Computed values

Calculations on HfVO4 (P21) with PET-OMat-S (machine-learned potential) yield a bulk modulus B of 198 GPa.
With PBEsol, we obtain for GeC (germanium carbide) (Fm-3m) (keeping the SiC lattice) a bulk modulus B of 443 GPa.
With PBEsol, we obtain for lead tungsten sulfide (PbWS$_{4}$) (I4$_{1}$/a) a bulk modulus B of 41 GPa.
With PET-OMat-S (machine-learned potential), we obtain for NbFeZn2 (P4/mmm) a bulk modulus B of 126 GPa.
With SevenNet-l3i5 (machine-learned potential), we obtain for hafnium niobium carbide (Hf$_{5}$Nb$_{3}$C$_{8}$) (P4mm) a bulk modulus B of 260 GPa.
Calculations on face-centered cubic elemental tin with PET-OMat-S (machine-learned potential) yield a bulk modulus B of 47 GPa. As measured, Sn (I41/amd) has a bulk modulus of 52 GPa (polycrystal, annealed, commercial purity).
Calculations on iron cobalt boride (Fe$_{3}$CoB$_{4}$) (Pm) with PET-OMat-S (machine-learned potential) yield a bulk modulus B of 263 GPa.
With MACE-MPA-0 (machine-learned potential), we obtain for In$_{2}$GeSiO$_{7}$ (Cm) a bulk modulus B of 129 GPa.
With SevenNet-0 (machine-learned potential), we obtain for Sr₂HfNbO₆ (P4/mmm) a bulk modulus B of 161 GPa.
With MACE-MPA-0 (machine-learned potential), we obtain for Ba₃HfZrSnO₉ (#38) a bulk modulus B of 145 GPa.
With SevenNet-l3i5 (machine-learned potential), we obtain for tin zinc oxide (SnZn$_{3}$O$_{4}$) (C2/m) a bulk modulus B of 81 GPa.
Calculations on Zn2ScAl3O8 (R-3m) with MACE-MPA-0 (machine-learned potential) yield a bulk modulus B of 180 GPa.
With MACE-MPA-0 (machine-learned potential), we obtain for Ni (Fm-3m) (started as Fmmm) a bulk modulus B of 216 GPa. Experimentally, it has a bulk modulus of 176 GPa (fcc, polycrystal).
With CHGNet 0.3.0 (machine-learned potential), we obtain for TaSbO$_{5}$ (I4mm) a bulk modulus B of 115 GPa.
With PET-MAD-S 1.6 (machine-learned potential), we obtain for InGa3Al2Sb6 (Cm) a bulk modulus B of 48 GPa.
Calculations on the W-Ir-Pt compound W$_{2}$IrPt (Pmm2) with PET-OMat-S (machine-learned potential) yield a bulk modulus B of 297 GPa.